Simulation summary

Compound	Case	Method	Remark	Transition-state Rh–O bond length for the bond being broken [Å]	C-O bond length in the transition state (forming bond) [Å]	TS imaginary mode frequency with a frozen slab (absolute value) [cm⁻¹]	net QTAIM charge on the adsorbate in the transition state [e]	ΔE$_{ZPE}$‡ for the forward reaction [eV]
reaction Rh(hfac)(CO)2* + O* → Rh(CO)2* + CF3C(O)2CHC(CF3)O* on Rh(111)	hfac: hexafluoroacetylacetonate	rev-vdW-DF2	the saddle is only one stage's, and another may be higher; DFT didn't follow the whole path	2.18	1.38	61	-1.58	0.00